Simulation summary

compound, system, functional, remark, result
"SiMe3Cl adsorbed on Pt(111), with a quarter layer of O in fcc hollows (2×2)", "non-dissociative adsorption, θ = 0.94 nm⁻²", r2SCAN+rVV10, "at best metastable, as a reacted form is lower in r2SCAN+rVV10", "deformation energy of the surface 0.04 eV; distortion energy of the adsorbate, E_dist,ads 0.06 eV; interaction energy of adsorbate and substrate frozen in their adsorbed geometries -0.87 eV; nonlocal correlation contribution to the adsorption energy (dispersion) -0.49 eV"
MeOH adsorbed on amorphous Ta2O5 with 4.7 OH per nm², "non-dissociative adsorption, θ = 0.79 nm⁻²", r2SCAN+rVV10, "one small patch, and a learned potential made the glass; the surface is metastable, as it has a lower form", "deformation energy of the surface 0.22 eV; distortion energy of the adsorbate, E_dist,ads 0.03 eV; interaction energy of adsorbate and substrate frozen in their adsorbed geometries -1.29 eV; nonlocal correlation contribution to the adsorption energy (dispersion) -0.22 eV; ZPE change on adsorption 0.08 eV; highest harmonic vibrational frequency of the adsorbate 3764 cm⁻¹"
SiH(NMe2)3 adsorbed on bare β-Si3N4(0001), "coverage 0.67 per nm², intact", r2SCAN+rVV10, "the surface is metastable, as it has a lower form; at best metastable, as a reacted form is lower in r2SCAN+rVV10", "deformation energy of the surface 0.88 eV; distortion energy of the adsorbate, E_dist,ads 1.83 eV; interaction energy of adsorbate and substrate frozen in their adsorbed geometries -6.08 eV; nonlocal correlation contribution to the adsorption energy (dispersion) -0.72 eV"
"F2 adsorbed on fluorinated anatase TiO2(101), with 5.2 terminal F and 5.2 bridging F per nm²", "coverage 0.86 per nm², intact", r2SCAN+rVV10, "at best metastable, as a reacted form is lower in r2SCAN+rVV10", "deformation energy of the surface 0.00 eV; distortion energy of the adsorbate, E_dist,ads 0.00 eV; interaction energy of adsorbate and substrate frozen in their adsorbed geometries -0.16 eV; nonlocal correlation contribution to the adsorption energy (dispersion) -0.10 eV; ZPE change on adsorption 0.02 eV; highest harmonic vibrational frequency of the adsorbate 1037 cm⁻¹"
SiMe3Cl adsorbed on bare monoclinic ZrO2(001), "non-dissociative adsorption, θ = 0.93 nm⁻²", r2SCAN+rVV10, "the surface is metastable, as it has a lower form; at best metastable, as a reacted form is lower in r2SCAN+rVV10; a bond of the surface opens", "deformation energy of the surface 0.23 eV; distortion energy of the adsorbate, E_dist,ads 0.12 eV; interaction energy of adsorbate and substrate frozen in their adsorbed geometries -1.65 eV; nonlocal correlation contribution to the adsorption energy (dispersion) -0.40 eV"
RuCpEt(CO)2 adsorbed on bare Cu(111), "coverage 1.14 per nm², intact", r2SCAN+rVV10, -, "deformation energy of the surface 0.12 eV; distortion energy of the adsorbate, E_dist,ads 1.79 eV; interaction energy of adsorbate and substrate frozen in their adsorbed geometries -2.75 eV; nonlocal correlation contribution to the adsorption energy (dispersion) -0.92 eV"
SiH2I2/θ-TaN(0001) with a full monolayer of NH on the next-layer N positions, "non-dissociative adsorption, θ = 1.12 nm⁻²", r2SCAN+rVV10, "an idealized termination; at best metastable, as a reacted form is lower in r2SCAN+rVV10", "deformation energy of the surface 0.01 eV; distortion energy of the adsorbate, E_dist,ads 0.00 eV; interaction energy of adsorbate and substrate frozen in their adsorbed geometries -0.49 eV; nonlocal correlation contribution to the adsorption energy (dispersion) -0.38 eV; ZPE change on adsorption 0.01 eV; highest harmonic vibrational frequency of the adsorbate 2253 cm⁻¹"
HfCp2Cl2 adsorbed on bare Ru(0001), "coverage 0.99 per nm², intact", r2SCAN+rVV10, "partly dissociated, with a bond stretched by over 18%", "deformation energy of the surface 0.26 eV; distortion energy of the adsorbate, E_dist,ads 6.26 eV; interaction energy of adsorbate and substrate frozen in their adsorbed geometries -10.04 eV; nonlocal correlation contribution to the adsorption energy (dispersion) -1.41 eV"